PbHfO3 (lead hafnium oxide) (Pm-3m) (cell parameters taken from PbTiO3) was studied in SevenNet-0 (machine-learned potential), where its lowest optical phonon at the zone centre (negative if imaginary) equals -132.9 cm⁻¹. C2HfSi (Pmm2) was studied in LDA, where its density of states within about 0.2 eV of the Fermi level equals 0.354 states/eV per atom and its mean Fermi velocity equals 6.143 10⁵ m/s.